Computed values

## bilayer of GaSe-type Ga2SSe (Se-Ga-Ga-S from the bottom) on SnS2 in AbC BaaB stacking, stacking listed bottom to top, anions in uppercase, layers strained to a common in-plane lattice constant
HSE06 on r2SCAN+rVV10 geometries results
remark: not checked against measurements
valence band edge vs. the vacuum level above the top surface (at 0.24 of the way along Γ→K): -6.596 eV
wavefunction weight on layer 1 from the bottom at the valence band edge E_v: 6 %
wavefunction weight on layer 2 from the bottom at the valence band edge E_v: 94 %
M-point conduction-band minimum (CBM) measured from the upper-surface vacuum level: -5.193 eV
layer-projected weight of the conduction band minimum (CBM) on layer 1 from the bottom: 99 %
layer-projected weight of the conduction band minimum (CBM) on layer 2 from the bottom: 1 %

## bilayer of GaSe-type GaInSe2 (Se-Ga-In-Se from the bottom) on SnSe2 in AbC BaaB stacking, stacking listed bottom to top, anions in uppercase, layers strained to a common in-plane lattice constant
optB86b-vdW results
remark: not checked against measurements
VBM relative to the vacuum level above: -6.083 eV
CBM energy referenced to the top-surface vacuum level: -5.687 eV

## parallel bilayer of Bi2Te3 in AbCaB CaBcA stacking, atomic planes listed from the bottom, A/B/C for anions and a/b/c for cations
HSE06 on r2SCAN+rVV10 geometries results
remark: not checked against measurements
valence band edge vs. the vacuum level above the top surface (at 0.04 of the way along Γ→K): -5.393 eV
wavefunction weight on layer 1 from the bottom at the valence band edge E_v: 50 %
wavefunction weight on layer 2 from the bottom at the valence band edge E_v: 50 %
vacuum-aligned CBM at the Gamma point (top-side vacuum reference): -4.331 eV
layer-projected weight of the conduction band minimum (CBM) on layer 1 from the bottom: 50 %
layer-projected weight of the conduction band minimum (CBM) on layer 2 from the bottom: 50 %

## α-In2Se3-type monolayer of Al2SeTe2 (Se-Al-Te-Al-Te from the bottom), geometry optimized from a polar guess, CN 4 metal at the bottom and CN 6 metal at the top
HSE06 on r2SCAN+rVV10 geometries results
remark: not checked against measurements; another form is lower than the polar one
VBM energy at 0.22 of the Γ→M path referenced to the vacuum level above: -5.728 eV
vacuum-aligned CBM at the Gamma point (top-side vacuum reference): -4.970 eV

## a bilayer of GaSe-type Ga2SeTe (Se-Ga-Ga-Te from the bottom) on GaSe-type Ga2SeTe (Te-Ga-Ga-Se from the bottom) in AbbA BccB stacking, sites lettered from the bottom, anions in capitals
r2SCAN+rVV10 results
remark: not checked against measurements
valence band edge vs. the vacuum level above the top surface (at 0.07 of the way along Γ→K): -5.216 eV
wavefunction weight on layer 1 from the bottom at the valence band edge E_v: 50 %
wavefunction weight on layer 2 from the bottom at the valence band edge E_v: 50 %
vacuum-aligned CBM at the Gamma point (top-side vacuum reference): -3.754 eV
layer-projected weight of the conduction band minimum (CBM) on layer 1 from the bottom: 48 %
layer-projected weight of the conduction band minimum (CBM) on layer 2 from the bottom: 52 %

## a parallel bilayer of CdI2-type ZnCl2 on PtS2 in AbC BcA stacking, sites lettered from the bottom, anions in capitals, strained to a common lattice
r2SCAN+rVV10 results
remark: not checked against measurements
valence band edge vs. the vacuum level above the top surface (at 0.25 of the way along Γ→K): -6.516 eV
wavefunction weight on layer 1 from the bottom at the valence band edge E_v: 97 %
wavefunction weight on layer 2 from the bottom at the valence band edge E_v: 3 %
conduction-band minimum E_CBM at fractional position 0.46 along Γ→M, with the vacuum level above set to zero: -4.502 eV
layer-projected weight of the conduction band minimum (CBM) on layer 1 from the bottom: 99 %
layer-projected weight of the conduction band minimum (CBM) on layer 2 from the bottom: 1 %

## 4 layers of GaSe stacked AbbA CaaC AbbA BaaB (anion sites in capitals), atomic planes listed from the bottom, A/B/C for anions and a/b/c for cations
rev-vdW-DF2 with spin-orbit coupling results
remark: not checked against measurements
valence band edge vs. the vacuum level above the top surface (at 0.11 of the way along Γ→K): -5.414 eV
wavefunction weight on layer 1 from the bottom at the valence band edge E_v: 15 %
wavefunction weight on layer 2 from the bottom at the valence band edge E_v: 35 %
wavefunction weight on layer 3 from the bottom at the valence band edge E_v: 35 %
wavefunction weight on layer 4 from the bottom at the valence band edge E_v: 14 %
vacuum-aligned CBM at the Gamma point (top-side vacuum reference): -4.404 eV

## single CuInP2S6-type layer of CuGaP2Se6, P up, relaxed from a polar starting geometry
r2SCAN meta-GGA results
remark: not checked against measurements; another form is lower than the polar one
VBM relative to the vacuum level above: -5.607 eV
CBM energy referenced to the top-surface vacuum level: -4.390 eV

## bilayer of H-MoSTe (Te-Mo-S from the bottom) on H-MoSTe (S-Mo-Te from the bottom) in AbA BaB stacking, atomic planes listed from the bottom, A/B/C for anions and a/b/c for cations
DFT-LDA results
remark: not checked against measurements
VBM relative to the vacuum level above: -6.109 eV
CBM energy referenced to the top-surface vacuum level: -5.203 eV

## an SnS-type monolayer of Sn2SeTe (Sn and Se above, Sn and Te below), relaxed from a polar start
DFT-LDA results
remark: not checked against measurements
VBM relative to the vacuum level above: -4.169 eV
CBM energy referenced to the top-surface vacuum level: -3.710 eV

## parallel-aligned GaS homobilayer with AbbA-BccB stacking order, anion sites in capitals, lowest plane first, at a biaxial strain of +2%
rev-vdW-DF2 results
remark: not checked against measurements
VBM relative to the vacuum level above: -6.052 eV
CBM energy referenced to the top-surface vacuum level: -4.463 eV

## AbA–BcB stacking of bilayer MoSSe with its S-Mo-Se sheets in S-to-S contact, 1 GPa pressure applied perpendicular to the layers, first letter is the lowest site, anion sites in capitals
HSE06 on r2SCAN+rVV10 geometries results
remark: not checked against measurements
E_VBM(Γ) − E_vac (top side): -5.024 eV
wavefunction weight on layer 1 from the bottom at the valence band edge E_v: 47 %
wavefunction weight on layer 2 from the bottom at the valence band edge E_v: 53 %
vacuum-aligned CBM at K (top-side vacuum reference): -3.722 eV
layer-projected weight of the conduction band minimum (CBM) on layer 1 from the bottom: 100 %
layer-projected weight of the conduction band minimum (CBM) on layer 2 from the bottom: 0.00 %

## monolayer ZrSSe on monolayer HfSe2, S-Zr-Se from the bottom, in AbC AbC stacking, stacking listed bottom to top, anions in uppercase, layers strained to a common in-plane lattice constant
DFT-LDA results
remark: not checked against measurements; rough, as the gap is nearly or fully closed
VBM relative to the vacuum level above: -5.635 eV
CBM energy referenced to the top-surface vacuum level: -5.493 eV

## single-layer GaSe-structured InS atop a polar single layer of α-In2Se3-structured In2S3, GaSe-structured InS on the sixfold side of the polar layer, 1×1 on 1×1 cells, polar layer strained to fit, its dipole pointing away from InS
HSE06 on r2SCAN+rVV10 geometries results
remark: not checked against measurements
valence band edge vs. the vacuum level above the top surface (at 0.29 of the way along Γ→K): -6.858 eV
wavefunction weight on layer 1 from the bottom at the valence band edge E_v: 10 %
wavefunction weight on layer 2 from the bottom at the valence band edge E_v: 90 %
vacuum-aligned CBM at the Gamma point (top-side vacuum reference): -5.587 eV
layer-projected weight of the conduction band minimum (CBM) on layer 1 from the bottom: 96 %
layer-projected weight of the conduction band minimum (CBM) on layer 2 from the bottom: 4 %

## SnS-type monolayer of Pb2SSe (Pb and S above, Pb and Se below), structure relaxed starting from a polar configuration
r2SCAN meta-GGA results
remark: not checked against measurements
VBM relative to the vacuum level above: -4.543 eV
CBM energy referenced to the top-surface vacuum level: -2.678 eV

## a bilayer of H-MoSeTe (Se-Mo-Te from the bottom) on H-MoSeTe (Te-Mo-Se from the bottom) in AbA BaB stacking, sites lettered from the bottom, anions in capitals
rev-vdW-DF2 with spin-orbit coupling results
remark: not checked against measurements
E_VBM(Γ) − E_vac (top side): -4.405 eV
wavefunction weight on layer 1 from the bottom at the valence band edge E_v: 50 %
wavefunction weight on layer 2 from the bottom at the valence band edge E_v: 50 %
conduction band minimum at 0.55 of the way along Γ–K relative to the top vacuum level: -3.745 eV
layer-projected weight of the conduction band minimum (CBM) on layer 1 from the bottom: 50 %
layer-projected weight of the conduction band minimum (CBM) on layer 2 from the bottom: 50 %

## single-layer PtS2 stacked on polar single-layer Al2Te3 with the α-In2Se3 structure, (2×2)/(√3×√3)R30° supercell, polar layer strained to match, polarization pointing toward PtS2 on its tetrahedral side
HSE06 on r2SCAN+rVV10 geometries results
remark: not checked against measurements
valence band maximum relative to the vacuum above (at 0.40 of the way from Γ to K in the supercell's folded zone): -4.692 eV
wavefunction weight on layer 1 from the bottom at the valence band edge E_v: 100 %
wavefunction weight on layer 2 from the bottom at the valence band edge E_v: 0.00 %
conduction band minimum relative to the vacuum above (at 0.92 of the way from Γ to M in the supercell's folded zone): -4.366 eV
layer-projected weight of the conduction band minimum (CBM) on layer 1 from the bottom: 2 %
layer-projected weight of the conduction band minimum (CBM) on layer 2 from the bottom: 98 %

## a bilayer of BiTeCl (Cl-Bi-Te from the bottom) on BiTeCl (Te-Bi-Cl from the bottom) in AbC BcA stacking, sites lettered from the bottom, anions in capitals
rev-vdW-DF2 results
remark: not checked against measurements
VBM relative to the vacuum level above: -5.997 eV

## parallel (P) GaSe-type InS on ZrSe2, stacked AbC BccB from bottom to top, stacking listed bottom to top, anions in uppercase, layers strained to a common in-plane lattice constant
rev-vdW-DF2 results
remark: not checked against measurements
VBM relative to the vacuum level above: -5.928 eV
CBM energy referenced to the top-surface vacuum level: -5.354 eV

## bilayer of MoSiGeN4 (N-Si-N-Mo-N-Ge-N from the bottom) in AbBcBbA CbBaBbC stacking, atomic planes listed from the bottom, A/B/C for anions and a/b/c for cations
rev-vdW-DF2 with spin-orbit coupling results
remark: not checked against measurements
valence band edge vs. the vacuum level above the top surface (at 0.03 of the way along Γ→K): -5.949 eV
wavefunction weight on layer 1 from the bottom at the valence band edge E_v: 2 %
wavefunction weight on layer 2 from the bottom at the valence band edge E_v: 98 %
vacuum-aligned CBM at K (top-side vacuum reference): -5.101 eV
layer-projected weight of the conduction band minimum (CBM) on layer 1 from the bottom: 100 %
layer-projected weight of the conduction band minimum (CBM) on layer 2 from the bottom: 0.00 %

## bilayer of WSiGeN4 (N-Ge-N-W-N-Si-N from the bottom) on MoSi2N4 in AbBcBbA BaAcAaB stacking, stacking listed bottom to top, anions in uppercase, layers strained to a common in-plane lattice constant
rev-vdW-DF2 with spin-orbit coupling results
remark: not checked against measurements
E_VBM(Γ) − E_vac (top side): -4.864 eV
wavefunction weight on layer 1 from the bottom at the valence band edge E_v: 96 %
wavefunction weight on layer 2 from the bottom at the valence band edge E_v: 4 %
vacuum-aligned CBM at K (top-side vacuum reference): -3.439 eV
layer-projected weight of the conduction band minimum (CBM) on layer 1 from the bottom: 0.00 %
layer-projected weight of the conduction band minimum (CBM) on layer 2 from the bottom: 100 %

## ZrSe2-supported SnSSe layer (S-Sn-Se upward) in AbC AcB registry, stacking listed bottom to top, anions in uppercase, layers strained to a common in-plane lattice constant
HSE06 on r2SCAN+rVV10 geometries results
remark: not checked against measurements
E_VBM(Γ) − E_vac (top side): -5.801 eV
wavefunction weight on layer 1 from the bottom at the valence band edge E_v: 100 %
wavefunction weight on layer 2 from the bottom at the valence band edge E_v: 0.00 %
M-point conduction-band minimum (CBM) measured from the upper-surface vacuum level: -4.923 eV
layer-projected weight of the conduction band minimum (CBM) on layer 1 from the bottom: 1 %
layer-projected weight of the conduction band minimum (CBM) on layer 2 from the bottom: 99 %

## antiparallel bilayer of GaSe-type InS on SnSe2 in AbC BaaB stacking, stacking listed bottom to top, anions in uppercase, layers strained to a common in-plane lattice constant
DFT-LDA results
remark: not checked against measurements
VBM relative to the vacuum level above: -6.214 eV
CBM energy referenced to the top-surface vacuum level: -5.548 eV

## SnS-type monolayer of Ge2SSe (Ge and S above, Ge and Se below), structure relaxed starting from a polar configuration
PBEsol with spin-orbit coupling results
remark: not checked against measurements
valence-band maximum (VBM) referenced to the upper vacuum level, located 0.80 of the way along Γ→X: -4.412 eV
conduction band minimum at 0.81 of the way along Γ–Y relative to the top vacuum level: -3.426 eV

## untwisted (0°) bilayer of MgCl2 atop SnS2 with the bottom-to-top stacking sequence AbC BcA, stacking listed bottom to top, anions in uppercase, layers strained to a common in-plane lattice constant
optB86b-vdW results
remark: not checked against measurements
VBM relative to the vacuum level above: -6.779 eV
CBM energy referenced to the top-surface vacuum level: -5.294 eV

## a bilayer of SnSSe (S-Sn-Se from the bottom) on SnSSe (Se-Sn-S from the bottom) in AcB CaB stacking, sites lettered from the bottom, anions in capitals
r2SCAN+rVV10 results
remark: not checked against measurements
E_VBM(Γ) − E_vac (top side): -6.371 eV
wavefunction weight on layer 1 from the bottom at the valence band edge E_v: 3 %
wavefunction weight on layer 2 from the bottom at the valence band edge E_v: 97 %
M-point conduction-band minimum (CBM) measured from the upper-surface vacuum level: -5.175 eV
layer-projected weight of the conduction band minimum (CBM) on layer 1 from the bottom: 65 %
layer-projected weight of the conduction band minimum (CBM) on layer 2 from the bottom: 35 %

## HfSe2-supported SnSSe layer (Se-Sn-S upward) in AbC BaC registry, stacking listed bottom to top, anions in uppercase, layers strained to a common in-plane lattice constant
DFT-LDA results
remark: not checked against measurements
VBM relative to the vacuum level above: -5.962 eV
CBM energy referenced to the top-surface vacuum level: -5.749 eV

## an antiparallel bilayer of boron phosphide in Ab Cb stacking, sites lettered from the bottom, anions in capitals
HSE06 on r2SCAN+rVV10 geometries results
remark: not checked against measurements
valence band edge vs. the vacuum level above the top surface (at 0.97 of the way along Γ→K): -5.459 eV
wavefunction weight on layer 1 from the bottom at the valence band edge E_v: 50 %
wavefunction weight on layer 2 from the bottom at the valence band edge E_v: 50 %
vacuum-aligned CBM at K (top-side vacuum reference): -4.618 eV
layer-projected weight of the conduction band minimum (CBM) on layer 1 from the bottom: 50 %
layer-projected weight of the conduction band minimum (CBM) on layer 2 from the bottom: 50 %

## parallel bilayer of CdI2-type CaBr2 in AbC AbC stacking, atomic planes listed from the bottom, A/B/C for anions and a/b/c for cations
optB86b-vdW results
remark: not checked against measurements
VBM relative to the vacuum level above: -7.543 eV
CBM energy referenced to the top-surface vacuum level: -2.842 eV

## NbOI2-structured monolayer TiOBr2, structure relaxed starting from a polar configuration
r2SCAN+rVV10 results
remark: not checked against measurements
E_VBM(Γ) − E_vac (top side): -7.041 eV
vacuum-aligned CBM at the Gamma point (top-side vacuum reference): -5.405 eV

## α-In2Se3-like Ga2Te3 homobilayer in AcBbA BcCaB registry (bottom layer tetrahedral side up, top layer tetrahedral side down), atomic planes listed from the bottom, A/B/C for anions and a/b/c for cations
HSE06 on r2SCAN+rVV10 geometries results
remark: not checked against measurements; a layer's own planes slip at some shifts, so it may keep its form only by symmetry
VBM energy at 0.30 of the Γ→M path referenced to the vacuum level above: -5.552 eV
wavefunction weight on layer 1 from the bottom at the valence band edge E_v: 2 %
wavefunction weight on layer 2 from the bottom at the valence band edge E_v: 98 %
M-point conduction-band minimum (CBM) measured from the upper-surface vacuum level: -4.895 eV
layer-projected weight of the conduction band minimum (CBM) on layer 1 from the bottom: 83 %
layer-projected weight of the conduction band minimum (CBM) on layer 2 from the bottom: 17 %

## ZrS2-supported HfSSe layer (Se-Hf-S upward) in AbC AcB registry, stacking listed bottom to top, anions in uppercase, layers strained to a common in-plane lattice constant
HSE06 on r2SCAN+rVV10 geometries results
remark: not checked against measurements
E_VBM(Γ) − E_vac (top side): -6.324 eV
wavefunction weight on layer 1 from the bottom at the valence band edge E_v: 0.00 %
wavefunction weight on layer 2 from the bottom at the valence band edge E_v: 100 %
M-point conduction-band minimum (CBM) measured from the upper-surface vacuum level: -5.000 eV
layer-projected weight of the conduction band minimum (CBM) on layer 1 from the bottom: 100 %
layer-projected weight of the conduction band minimum (CBM) on layer 2 from the bottom: 0.00 %